Calculated properties

Task: estimate the r²SCAN result for Sb_Zn in Ba₂Cl₂O₂Zn (space group C2/m, #12) (1 out of 6).
Answer: total spin moment ms of the cell 1 Bohr magnetons and largest on-site spin moment 0.125 Bohr magnetons

Task: estimate the GGA-PBEsol result for In substituting for Ti in LiNbO3-type MgTiO3 (space group R3c) (1 in 8).
Answer: total spin moment ms of the cell 0.999 Bohr magnetons and largest on-site spin moment 0.111 Bohr magnetons

Q: What does HSE06+D3 give for an atomically thin sheet of NiO₂ (space group P6₃mc, #186) (2-layer)?
A: The conduction band minimum below the vacuum level is 6.80 eV.

Q: What does rev-vdW-DF2 give for N_C (next to 6 Ta) in C₂NbTa (space group R-3m, #166) (25% N substitution)?
A: The density of electronic states g(E) within roughly 0.4 eV on either side of the Fermi level is 0.331 states/eV per atom.

Q: What does GGA-PBEsol give for Pd_Ir in Al₃Ir (space group P6₃/mmc, #194) (5.56% Pd substitution)?
A: The density of electronic states g(E) within roughly 0.4 eV on either side of the Fermi level is 0.232 states/eV per atom.

Q: What does r²SCAN give for a sheet of TiBi (space group P4/nmm) (2 layers)?
A: The density of electronic states g(E) within roughly 0.2 eV on either side of the Fermi level is 0.686 states/eV per atom.

Task: estimate the HSE result for Sn_In (site 1 of 2) in AlAs₃In₂ (space group P6₃mc, #186) (1 out of 16) (remark: doubtful).
Answer: calculated largest gap near EF 0.661 eV

Q: What does RS-DDH give for Ba₂N₃V (space group Cmce, #64)?
A: The calculated largest gap near EF is 2.581 eV and the calculated E_LUMO − E_HOMO is 2.581 eV.

Q: What does MACE-MPA-0 (machine-learned potential) give for LaPd (space group P2₁/m, #11)?
A: The B0 is 60 GPa.

Q: What does r²SCAN give for Ge_As in AsNaRb₂ (space group P6₃/mmc, #194) (1 out of 8)?
A: The substitution energy E_sub is 2.16 eV.

Q: What does LDA give for neutral Ga_In (site 1 of 2) in As₃GaIn₂ (space group P2₁, #4) (pure-element reservoirs, 24-atom supercell) (remark: doubtful: it includes the strain energy of another functional's geometry)?
A: The formation enthalpy is 0.01 eV.

Q: What does PET-OMat-S (machine-learned potential) give for the (100) surface of LaPd2Sn2 (space group C2/m) (8.4 Å film)?
A: The surface energy is 0.84 J/m2.

Q: What does GGA-PBEsol give for an AuLa₅(110) slab (space group P4/mmm, #123) (5.3-Å-thick slab)?
A: The E_vac − EF is 2.97 eV.

Task: estimate the r²SCAN result for a Sn₂SrZn(010) slab (space group P2₁/m, #11) (6.8-Å-thick slab).
Answer: density of electronic states g(E) within roughly 0.2 eV on either side of the Fermi level 0.561 states/eV per atom

Q: What does r²SCAN+SOC give for Ag₃Bi₈CdS₁₅ (space group P1, #1) (dopants on nearby sites) (remark: doubtful: it includes the strain energy of another functional's geometry)?
A: The pair binding energy (negative = bound) is 0.100 eV.

Q: What does r²SCAN give for HfN₄Se₂Ti₃ (space group Cm, #8)?
A: The density of electronic states g(E) within roughly 0.4 eV on either side of the Fermi level is 0.098 states/eV per atom and the alloy formation enthalpy from the P-3m1 parent compounds Ti₂N₂Se and Hf₂N₂Se is 18.66 meV per atom.